DFT results

[ensemble Monte Carlo (on r²SCAN's valleys corrected by HSE06)] MgBeSi2As4 (I-4), bands: hse06, direction: fastest, kelvin: 300, field: 100, length: 50: Monte Carlo electron mobility along the field = 990 cm² V⁻¹ s⁻¹
[ensemble Monte Carlo (on r²SCAN's valleys corrected by HSE06)] orthorhombic ordered In0.25Al0.75P (Pmn21), bands: hse06, direction: fastest, kelvin: 300, field: 100, length: 50: Monte Carlo electron mobility along the field = 440 cm² V⁻¹ s⁻¹
[ensemble Monte Carlo (on r²SCAN's valleys corrected by HSE06)] BeAlAsTe (R3m), bands: hse06, direction: fastest, kelvin: 300, field: 100, length: 50: Monte Carlo electron mobility along the field = 400 cm² V⁻¹ s⁻¹
[ensemble Monte Carlo (on r²SCAN's valleys corrected by HSE06)] tetragonal ordered In0.5Al0.5P (P-4m2), bands: hse06, direction: fastest, kelvin: 300, field: 100, length: 50: Monte Carlo electron mobility along the field = 430 cm² V⁻¹ s⁻¹
[ensemble Monte Carlo (on r²SCAN's valleys corrected by HSE06)] monoclinic In1 P1 Rb1 (C2/m) (remark: with couplings borrowed from higher states, with the atoms held under strain): Monte Carlo electron mobility along the field = 230 cm² V⁻¹ s⁻¹, electron v_avg from x = 0 to 50 nm under an applied field of 100 kV/cm = 1.43 10⁷ cm/s
[ensemble Monte Carlo (on r²SCAN's valleys corrected by HSE06)] monoclinic As6 Cu1 Na1 Si6 (P2/m), bands: hse06, direction: fastest, kelvin: 300, field: 100, length: 50: Monte Carlo electron mobility along the field = 420 cm² V⁻¹ s⁻¹
[ensemble Monte Carlo (on r²SCAN's valleys corrected by HSE06)] orthorhombic As2 Be5 Se3 Zn1 (Imm2) (remark: with couplings borrowed from higher states): Monte Carlo electron mobility along the field = 28 cm² V⁻¹ s⁻¹, average energy per electron in an electric field of 100 kV/cm = 0.044 eV, electron v_avg from x = 0 to 50 nm under an applied field of 100 kV/cm = 0.24 10⁷ cm/s, electron drift velocity under an applied field of 100 kV/cm = 0.24 10⁷ cm/s
[ensemble Monte Carlo (on r²SCAN's valleys corrected by HSE06)] orthorhombic Ge1 Li2 S3 (Imm2) (remark: with couplings borrowed from higher states): Monte Carlo electron mobility along the field = 130 cm² V⁻¹ s⁻¹, average energy per electron in an electric field of 100 kV/cm = 0.050 eV, electron v_avg from x = 0 to 50 nm under an applied field of 100 kV/cm = 0.87 10⁷ cm/s, electron drift velocity under an applied field of 100 kV/cm = 0.90 10⁷ cm/s
[ensemble Monte Carlo (on r²SCAN's valleys corrected by HSE06)] GaSe (C2/m), bands: hse06, direction: fastest, kelvin: 300, field: 100, length: 50: Monte Carlo electron mobility along the field = 500 cm² V⁻¹ s⁻¹
[ensemble Monte Carlo (on r²SCAN's valleys corrected by HSE06, with an input set by hand)] GaP (P63mc), bands: hse06, direction: fastest, kelvin: 300, field: 100, length: 50, screening: 0.0237 (remark: with an input chosen by hand): Monte Carlo electron mobility along the field = 390 cm² V⁻¹ s⁻¹
[ensemble Monte Carlo (on r²SCAN's valleys corrected by HSE06)] orthorhombic As1 Ga1 S3 Zn3 (Pmm2), bands: hse06, direction: fastest, kelvin: 300, field: 100, length: 50: Monte Carlo electron mobility along the field = 700 cm² V⁻¹ s⁻¹
[ensemble Monte Carlo (on r²SCAN's valleys corrected by HSE06, with an input set by hand)] tetragonal As3 Ga4 Li1 Te2 (I-4m2), bands: hse06, direction: fastest, kelvin: 300, field: 100, length: 50, height: 0.18 (remark: with an input chosen by hand): Monte Carlo electron mobility along the field = 2800 cm² V⁻¹ s⁻¹